First-principles data

bare Mo(110) surface, reaction CF3C2H4SH → C3H4F3S* + H* (by C-H scission), 1.12 nm² periodic slab model; r2SCAN+rVV10 (remark: this method missed its lab check on barriers); reaction barrier from the adsorbed state 0.59 eV; ΔETS (vs. separated reactants) -1.32 eV
Sc-substituted wurtzite GaN (4.17% cation-site substitution), zero stress, one Ga46Sc2N48 special quasirandom structure (SQS); DFT-LDA (remark: not checked against measurements); static dielectric tensor component ε11 = ε22 at constant strain (3 ∥ c) 9.88; c-axis static dielectric constant, strain-clamped 10.96
freestanding HfO2 membrane with (011) faces and 8 cation layers, derived from the polar oIII polymorph (Pca2_1), polar axis ∥ c, biaxial strain ε = -1.5%, 1 × (OH⁻ on the +P face, H⁺ on the −P face) added per 36 Å² surface cell; r2SCAN+rVV10 (remark: not checked against measurements; sensitive to the arrangement of H); vacuum level offset ΔE_vac (positive polar face minus negative polar face) 0.95 eV
baddeleyite (zirconia), nitrogen-vacancy pair (N_O–V_O), charge 0, spin 1/2, on the O site with 4 Zr at a mean 2.21 Å and the O site with 3 Zr at a mean 2.09 Å, about C1 symmetry, nucleus: N with 4 Zr at 2.09 to 2.24 Å, part of the defect, 4.41 Å from the atom with the most spin; DD-PBE0 on HSE06 geometries; isotropic part of the nitrogen-14 hyperfine tensor 0.86 MHz; axial part b of the ¹⁴N hyperfine interaction (A∥ = a_iso + 2b) 1.50 MHz; ¹⁴N quadrupole coupling constant e²qQ/h -0.62 MHz; spin-up minus spin-down electron count in the atom's Voronoi cell 0.052 electrons
amorphous In-Ga-Zn-O (In:Ga:Zn = 1:3:6), In atom (neighbours O at 2.10, 2.13, 2.17, 2.18 and 2.20 Å; nearest metal Ga at 3.06 Å; 5.06 Å from the defect) at an O vacancy (charge +1; the missing O was bonded to 1 Ga and 2 Zn; nearest metals Zn at 1.8 Å, Ga at 1.8 Å, Ga at 2.8 Å, Zn at 2.9 Å and Zn at 3.4 Å); HSE06 on r2SCAN geometries (remark: not checked against measurements; a learned potential made the glass; it may ionize in a larger cell; this method's Ga and In couplings were 30 to 70% too small in two measured radicals; the isotropic part lacks core polarization; this form is never the stable one in HSE06); A_iso(¹¹⁵In) 95.0 MHz; smallest-magnitude principal value of the ¹¹⁵In hyperfine tensor 93.0 MHz; intermediate-magnitude principal value of the ¹¹⁵In hyperfine tensor 94.0 MHz; ¹¹⁵In A-tensor principal value (largest by absolute value) 98.0 MHz
amorphous In-Ga-Zn oxide (In:Ga:Zn = 2:1:3), Zn atom (bonded to 4 O; to 5 O without the defect; 2.19 Å from the defect) at an O vacancy (charge +2; the missing O was bonded to 1 In, 1 Ga and 2 Zn; nearest metals Zn at 2.1 Å, Zn at 2.2 Å, In at 2.4 Å, Ga at 2.5 Å and In at 3.0 Å); LAK on r2SCAN geometries (remark: such values missed their lab check; a learned potential made the glass); C_Q(⁶⁷Zn) -10.8 MHz
elementary step CH3CH2C(O)CHCHCHCH* + * → CH3CHC(O)CHCHCHCH* + H* on Rh(111); RPBE//rev-vdW-DF2 (remark: not checked against measurements); reaction energy with each species adsorbed separately -0.08 eV
W (tungsten) (Im-3m), freestanding [110]-oriented nanowire, 0.6 nm in diameter,, periodic cell containing 8 atoms; r2SCAN meta-GGA; fractional coordination loss 1 − ⟨Z⟩/Z_bulk of the ideal cut (neighbors within 3.3 Å) 46 %; share of atoms with fewer nearest neighbours than in the bulk (ideal cut) 100 %
the gas-phase reaction Ti(NMe2) → Ti + NMe2; a collision-limit estimate on PBE0-D3(BJ) (remark: not checked against measurements; a ground state's spin is unsure); log10 k∞ (s⁻¹), upper bound, 200 °C -16.6; log10 k∞ (s⁻¹), upper bound, 300 °C -10.7; log10 k∞ (s⁻¹), upper bound, 400 °C -6.7
bare Si0.5Ge0.5(001)-2×1 surface, epitaxially strained to silicon (−2.0%), reaction BH3(g) → BH2* + H* (dissociative adsorption) at the two atoms of one dimer (bare Ge and bare Ge), 2.36 nm² simulation cell; r2SCAN+rVV10 (remark: this method missed its lab check on barriers; one random arrangement of the alloy); energy barrier measured from the adsorbed state 0.13 eV; relative energy of the transition state (zero = separated reactants) -1.33 eV; reverse activation energy 0.10 eV
CaPtGe2 (Immm), r2SCAN structure, axes a < b < c; HSE06 hybrid DFT; average carrier speed at the Fermi level 7.62 ×10⁵ m/s
interstitial hydrogen in amorphous InGaZnO4, 3-site average, 1 Ga around the site; HSE06 hybrid DFT (remark: a learned potential made the glass; probably too shallow; leaves out levels buried in the valence band); EKS(H, occupied) − EC at charge state -1 -2.11 eV
LiNbO3 (lithium niobate) (R3c), LiNbO3-type crystal, 1D strain normal to (11-20), transverse cell dimensions held constant; r2SCAN meta-GGA; volume change at 12% tensile strain 12.0 %
bare Ru(0001) surface, reaction MoCl5 → MoCl5* (between the inhibitors) at a full inhibitor layer of butanethiol (bound by BuSH → C4H9S* + ½ H2; 5.7 per nm²), less one molecule per cell,, lateral cell area 1.57 nm², under 10 Pa of gas; transition-state theory on r2SCAN+rVV10 (remark: not checked against measurements; from a constrained structure, not a true saddle; the inhibitors move aside, over an unknown barrier; the top may be a constrained point on the way into the layer; with estimated vibrations); log kb (base 10, backward reaction, s⁻¹) at 400 °C -0.2; log10 of the reaction probability at 400 °C 0.0
amorphous SiO2 with 4.1 Si-CH3 groups/nm², Al atom (bonded to 2 C and Cl, and to O of the surface) of intact adsorbed AlMe2Cl, coverage 0.69 × 10¹⁴ cm⁻²; r2SCAN ΔSCF on r2SCAN+rVV10 geometries (remark: not checked against measurements; one small patch, and a learned potential made the glass); Al 2p3/2 binding energy shift relative to Al bonded to 2 C and Cl in gas-phase AlMe2Cl -2.21 eV; initial-state part of the Al 2p3/2 shift (relative to Al bonded to 2 C and Cl in gaseous AlMe2Cl) -1.35 eV; final-state (screening) part of the Al 2p3/2 shift (relative to Al bonded to 2 C and Cl in gaseous AlMe2Cl) -0.86 eV
gaseous bis(acetylacetonato)platinum (Pt(acac)2), O atom (bonded to C and Pt; one of 4 alike), free molecule; r2SCAN ΔSCF on r2SCAN+rVV10 geometries (remark: its lab check passed, but lacked some of these elements); O 1s XPS binding energy on the vacuum scale with single-line experimental calibration 537.41 eV; O 1s chemical shift referenced to the oxygen atom bonded to 2 H in the free H2O molecule -2.49 eV; ΔBE_initial(O 1s) vs. O bonded to 2 H in H2O(g) 0.43 eV; final-state relaxation contribution to the O 1s chemical shift from oxygen bonded to 2 hydrogen atoms in the free H2O molecule -2.92 eV